{"formula": "V2Co2GaSb", "sg": "I-42d", "xc": "r2SCAN", "d_NN(V–Co) [angstrom]": 2.36, "d_NN(Co–Ga) [angstrom]": 2.41, "d_NN(Co–Sb) [angstrom]": 2.46}
{"formula": "TiRhIn", "sg": "P4/mmm", "xc": "r2SCAN", "d_NN(Ti–Rh) [angstrom]": 2.61, "d_NN(Rh–In) [angstrom]": 2.85, "shortest In–In distance [angstrom]": 3.00}
{"formula": "La2MnScSe5", "sg": "Cmc21", "xc": "r2SCAN", "d_NN(Mn–Se) [angstrom]": 2.44, "d_NN(Sc–Se) [angstrom]": 2.70, "d_NN(La–Se) [angstrom]": 3.05}
{"formula": "ScCu5Zn7", "sg": "Imm2", "xc": "r2SCAN", "shortest Cu–Cu distance [angstrom]": 2.43, "d_NN(Cu–Zn) [angstrom]": 2.46, "d_NN(Sc–Zn) [angstrom]": 2.88}